DFT results

| compound | space group | method | remark | enthalpy of formation [eV atom⁻¹] |
|---|---|---|---|---|
| orthorhombic ZrP₂O₇ (zirconium(IV) pyrophosphate) | Pnnm | r²SCAN+rVV10 | - | -2.86 |
| orthorhombic hafnium zirconium aluminum nitride (HfZr₅Al₂N₂) | Amm2 | r²SCAN | - | -1.10 |
| rhombohedral titanium vanadium oxide (TiVO₃) | R3c | OFR2 | not the ground state; doubtful: it includes the strain energy of another functional's geometry | -2.77 |
| Na3LiO4 | Cm | HSE06 | - | -1.13 |